DFT results

Within DFT (r2SCAN), antiperovskite Ti₃TlN is found to have a compression modulus of 153 GPa.